Computed values

[r2SCAN] SiO2 (P41212), α-cristobalite structure, in tension along [001], other stresses relaxed: [100] lateral strain at a longitudinal tensile strain of 1% = 0.2 %, [100] lateral strain at a longitudinal tensile strain of 2.5% = 0.3 %
[r2SCAN] molybdenum (Im-3m), ordered alloy with titanium at a site fraction x = 1/16 on the molybdenum sublattice, Mo15Ti (Pm-3m), neutral cell, [100] uniaxial tension with lateral and shear stresses relaxed: lateral strain normal to both the tensile axis and [010] at 15% elongation = -4.0 %, lateral strain normal to both the tensile axis and [010] at 17.5% elongation = -4.9 %